Simulation summary

We ran r²SCAN on a Ge dangling bond (backed by three Si) with added H near the interface of SiO2 on relaxed Si0.75Ge0.25(001) (depth in Si0.75Ge0.25 = 0.6 Å, relative to interface 2) (remark: one site in one model; a lower structure may be missing; the same calculation in HSE06 missed its lab check) and found that its binding energy (positive if bound) relative to interstitial H 8.6 Å into the Si0.75Ge0.25 (Fermi level at the VBM of Si0.75Ge0.25) is 2.18 eV, its binding energy (positive if bound) relative to interstitial H 8.6 Å into the Si0.75Ge0.25 (Fermi level at mid-gap of Si0.75Ge0.25) is 2.22 eV and its binding energy (positive if bound) relative to interstitial H 8.6 Å into the Si0.75Ge0.25 (Fermi level at the CBM of Si0.75Ge0.25) is 1.55 eV.